First-principles data

Formula; System; Method; Remark; Result
β-Si3N4(0001) with 6.0 NH2/nm² and 6.0 NH/nm²; "band of the symmetric Si-Cl stretch of Cl bonded to Si (mixed with the skeletal bend at Si bonded to C, two Cl and N; one mode per cell) at the reacting site after the step N-H* + Si(nPr)Cl3 → N-Si(nPr)Cl2* + HCl, computational cell 1.5 nm² in area"; GGA-PBEsol; "not checked against measurements; the product may have lower forms; less sure, as it couples to atoms that were held; rough, from few k-points"; sum of the two in-plane components of the infrared intensity per cell 36 km/mol
amorphous SiO2 surface carrying 4.1 × 10¹⁴ OH/cm²; "band of the bend of CH bonded to two C (the 6th highest in wavenumber of 6 such; one mode per cell) at the reacting site after the step O-H* + SiPh(OMe)3 → O-SiPh(OMe)2* + MeOH, computational cell 1.5 nm² in area"; GGA-PBEsol; "not checked against measurements; one small patch, and a learned potential made the glass; the product may have lower forms"; out-of-plane IR intensity per cell 1.2 km/mol
bare Si(001)-2×1; band of the bend of GeH bonded to three Si (2 modes per cell) at the reacting site after the step AsH3(g) → AsH2* + H* (at the two atoms of one dimer (bare Si and bare Ge)), computational cell 2.4 nm² in area; rev-vdW-DF2; "not checked against measurements; the product may have lower forms"; out-of-plane IR intensity per cell 0.3 km/mol